First-principles data

At the PET-OMAD-S (machine-learned potential) level, Rh2PdAl3 in P4/mmm shows an elastic tensor component C44 of 101.3 GPa, a Poisson's ratio (Hill) of 0.327, a longitudinal wave velocity of the polycrystalline aggregate of 5.763 km/s, a transverse elastic wave velocity in the polycrystal of 2.923 km/s and a Θ_D (elastic) of 410.3 K. At the PET-OMAD-S (machine-learned potential) level, tetragonal TiNbRu6 in P4/mmm, tetragonal shows an elastic tensor component C44 of 142.0 GPa, a Poisson's ratio (Hill) of 0.324, a longitudinal wave velocity of the polycrystalline aggregate of 6.050 km/s, a transverse elastic wave velocity in the polycrystal of 3.088 km/s and a Θ_D (elastic) of 427.2 K.